First-principles data

With r²SCAN, we obtain for orthorhombic Pd5Zn2Sb (Fmm2) a R(450 nm) of 53 %, a R(550 nm) of 56 %, a R(633 nm) of 61 % and a R(650 nm) of 62 %.

Calculations on hexagonal LaNi2Cu3 (P6/mmm) with r²SCAN yield an interband imaginary permittivity ε″ at 0.5 eV of 102, an interband imaginary permittivity ε″ at 0.75 eV of 92, an interband imaginary permittivity ε″ at 1 eV of 50, an interband imaginary permittivity ε″ at 1.25 eV of 35, an interband imaginary permittivity ε″ at 1.5 eV of 27 and an interband imaginary permittivity ε″ at 2 eV of 18.

With r2SCAN+rVV10, we obtain for Sr6Bi2AsP (P21/c) a ∂E_g/∂p of 66.2 meV/GPa, a computed volume deformation potential of the band gap a_V of -2.21 eV, a computed logarithmic volume derivative of the minimum direct bandgap of -2.21 eV and a hydrostatic bulk modulus of 33.4 GPa.

Calculations on rhombohedral AgIn4SnSe8 (R3m) with r2SCAN+rVV10 yield an ω_p of 2.11 eV, an RMS Fermi velocity of 4.91 ×10⁵ m/s, a λ × ρ_0 of 56.9 ×10⁻¹⁶ Ω m², a plasma frequency along the direction where it is lowest of 1.97 eV, a max. plasma freq. of 2.17 eV and a resistivity–mean free path product along the best axis of 51.8 ×10⁻¹⁶ Ω m².

With r²SCAN, we obtain for Li2Al2Si4O11(OH)2·H2O (P1) an avg. Bader vol. (Li) of 3.1 Å³, an avg. Bader vol. (Al) of 3.6 Å³, an avg. Bader vol. (H) of 2.6 Å³, an avg. Bader vol. (Si) of 2.7 Å³ and an avg. Bader vol. (O) of 17.9 Å³.

With r²SCAN, we obtain for orthorhombic RhPSe (Pbca) a Rh 4d orbital occupancy per atom of 8.2, a centroid of the occupied Rh 4d PDOS (E_VBM = 0) of -2.91 eV, a P 3p orbital occupancy per atom of 3.3, a centroid of the occupied P 3p PDOS (E_VBM = 0) of -3.94 eV, a Se 4p orbital occupancy per atom of 4.3 and a centroid of the occupied Se 4p PDOS (E_VBM = 0) of -3.84 eV.

Calculations on monoclinic K2ScNpTe4 (P2/m) with r2SCAN+rVV10 yield a cell volume per atom of 34.4 Å³/atom.

With r²SCAN, we obtain for the 121Sb Mössbauer resonance in tetragonal Pt5CdSb (P4/mmm) an isomer shift (IS) at the Sb site relative to InSb of 2.69 mm/s, a Mössbauer quadrupole coupling of antimony of 0.87 mm/s, an electric field gradient V_zz at Sb of -1.98 ×10²¹ V/m² and a Sb-site field-gradient asymmetry parameter of 0.00.

With r²SCAN, we obtain for LaMg9Al3 (C2/m) a real part ε_1 of the complex permittivity for 633 nm light of -24 and an optical dielectric constant (imaginary part, 633 nm) of 25.

With r²SCAN, we obtain for tetragonal ordered Cs0.75Rb0.25F (I4/mmm) a formation enthalpy of -2.85 eV/atom.

With r2SCAN+rVV10, we obtain for monoclinic FrSc5Se8 (C2/m) a formation enthalpy of -1.97 eV/atom.

Calculations on RbAg2VO4 (I-42m) with HSE06 yield a computed band gap of 2.78 eV.

With HSE06, we obtain for cubic Hf3PTe3 (I4132) a computed smallest direct gap of 0.27 eV and a computed electronic band gap E_g with SOC included of 0.00 eV.

With r2SCAN+rVV10, we obtain for monoclinic NbTeI3 (P2/c) an electric field gradient V_zz at Nb of -11.6 ×10²¹ V/m², a Nb-site field-gradient asymmetry parameter of 0.25, a Nb quadrupolar coupling magnitude of 90.1 MHz, a highest pure quadrupole resonance frequency of niobium of 14.9 MHz, an electric field gradient V_zz at Te of 47.1 ×10²¹ V/m² and a Te-site field-gradient asymmetry parameter of 0.30.

With r²SCAN, we obtain for hexagonal Zr6FeBi2 (P-62m) a computed band gap of 0.00 eV.

Calculations on monoclinic Fe3OF5 (C2/m) with r2SCAN+U shifted to the HSE06 gap yield a RI at 589 nm (along b) of 1.69, a 589 nm refractive index along an indicatrix axis inclined at 25° to a of 1.86 and a refractive index (589 nm, 44° from c) of 1.87.